First-principles data

Within rev-vdW-DF2, a bilayer of ZrSSe (S-Zr-Se from the bottom) in AbC CaB stacking (stacking sequence read from the bottom up, capital letters denote anions) (remark: not checked against measurements; sensitive to the choice of valence shells) is found to have a bilayer energy minus that of the AbC AbC stacking sequence of 82.51 meV per unit cell and a vertical separation between the closest atomic planes of neighboring layers of 3.522 Å.